Simulation summary

Compound, Space group, Theory, Remark, Bulk modulus B [GPa], observed
Nb-Ti-Mo compound NbTi₂Mo, Fm3̄m, PBEsol, -, 164, -
lanthanum yttrium copper oxide (LaYCu₂O₄), P3̄m1, PBEsol, -, 118, -
Mg₂SbN, R3̄m, LDA, -, 82, -
HgTl, Pm-3m, PET-OMAD-S (machine-learned potential), -, 32, -
Ba-Sr-Au-Zn compound BaSrAuZn, R3m, SevenNet-l3i5 (machine-learned potential), -, 13, -
tetragonal LiYO₂, -, PBEsol, -, 106, -
antiperovskite La₃InO, -, PBEsol, -, 73, -
rock-salt InP, Fm-3m, r2SCAN, -, 84, "bulk modulus = 130 GPa (NaCl, high-pressure phase, extrapolated to zero pressure, ADXD)"
SrZrO2Se, P4mm, PBEsol, -, 92, -
In-Zr-Al compound InZr₆Al, P4/mmm, PBEsol, -, 106, -
Cd₂TeSe, P4̄m2, LDA, -, 52, -
tantalum platinum germanide (TaPtGe), P2₁/m, PBEsol, -, 199, -
calcium palladium germanide (CaPdGe), P6₃/mmc, PBEsol, -, 67, -
Na₃SeO₄H, P4̄3m, SG4, -, 36, -
indium yttrium aluminum nitride (InY₂AlN₄), I4̄, MACE-MPA-0+D3(BJ) (machine-learned potential), -, 125, -
Sc-Cu-Zn compound ScCu₄Zn, F4̄3m, PET-OMat-S (machine-learned potential), -, 111, -
NbV5, Cmmm, PBEsol, -, 190, -
platinum nickel palladium silicide (Pt₄NiPd₃Si₄), I4̄2m, PET-OMat-S (machine-learned potential), -, 190, -
Ba₆ZrSe₆S₂, I4/mmm, PET-OMAD-S+D3(BJ) (machine-learned potential), -, 43, -
Au-Ag-Zn compound Au₂AgZn, R3̄m, MACE-MPA-0 (machine-learned potential), -, 100, -
Pt-Pd compound Pt₅Pd, Cmmm, MACE-MPA-0 (machine-learned potential), -, 235, -
cesium bismuth sulfide (CsBiS₂), R3̄m, PET-OMat-S (machine-learned potential), -, 37, -
barium indium oxide (Ba₃InO), Pm3̄m, r2SCAN, -, 35, -
BaMo2O4, Cmcm, PET-OMat-S (machine-learned potential), doubtful: it relaxed to a cell whose proportions differ from the given one's by over 8%, 128, -